compound & space group & system & functional & G [GPa] & modulus of elasticity in tension [GPa] & experiment \\
\hline
monoclinic cesium gold lead germanide Cs3AuPbGe3 & P21/m, #11 & - & r²SCAN+rVV10 & 9 & 23.4 & - \\
tetragonal yttrium copper beryllium silicide YCuBeSi2 & I-4m2, #119 & - & PBE & 52 & 136 & - \\
orthorhombic barium ytterbium cadmium antimonide BaYbCdSb2 & Cmc21, #36 & - & r2SCAN & 24.3 & 60 & - \\
ZrAl3C3 & P-6m2 & - & r2SCAN & 144 & 346 & - \\
V2CAs MAX phase & - & - & r2SCAN & 130 & 324 & - \\
hexagonal TiNi2Be3 intermetallic & P6/mmm, #191 & without spin polarization & r2SCAN & 90 & 230 & - \\
LiI & P63mc & - & PBE & 5.2 & 14 & LiI (NaCl structure, Fm-3m): Young's modulus 27.45 GPa (polycrystal, 298 K, Voigt-Reuss-Hill average of single-crystal constants, from single-crystal elastic constants); LiI (rock salt, Fm-3m): shear modulus 10.89 GPa (single crystal, 295 K, Hill average of single-crystal constants, ultrasonic pulse) \\
MgGeO3 & R3c & - & r2SCAN & 119 & 300 & - \\